First-principles data

slab model of the orthorhombic Pbcn Hf0.5Zr0.5O2 (110) surface (free-standing, 4 cation layers), 5.0 x 5.7 x 5.2 Å reference cell for hkl, interleaved Hf and Zr planes, top and bottom surfaces each with 3 H2O adsorbed per 39 Å² cell
functional: r²SCAN+rVV10
remark: not checked against measurements; it may have no barrier to the lower form; some molecules are loosely bound and turn easily; sensitive to the arrangement of H; only metastable; the k-mesh can miss a band edge
IE (higher-E_vac face): 7.33 eV
ionization energy of the surface with the lower vacuum level: 6.77 eV
depth of the conduction band minimum below the higher of the two surface vacuum levels: 2.18 eV
electron affinity of the surface with the lower vacuum level: 1.62 eV
calculated band-gap energy (counting any surface states): 5.15 eV

unsupported 6-cation-layer ZrO2 (100) slab cleaved from the antipolar Pbca phase, indexing cell 10.1 × 5.3 × 5.1 Å, biaxial strain: -3%, adsorbates: none
functional: one-shot HSE06 on r²SCAN+rVV10 orbitals and geometries
remark: not checked against measurements; it may have no barrier to the lower form; only metastable; the k-mesh can miss a band edge
IE (higher-E_vac face): 8.43 eV
ionization energy of the surface with the lower vacuum level: 8.40 eV
depth of the conduction band minimum below the higher of the two surface vacuum levels: 3.34 eV
electron affinity of the surface with the lower vacuum level: 3.30 eV